DFT results

We ran BEEF-vdW on ordered Hf0.5Ti0.5NbCoSi2 in Cm, monoclinic and found that its ΔEf is -0.7 eV/atom.